Computed values

r2SCAN run on O6Pb2ScTa in Imm2, no. 44, Pmm2-type order, 100% pairs of dissimilar atoms (remark: doubtful: it includes the strain energy of another functional's geometry) finished: ΔE_f = -2.66 eV atom⁻¹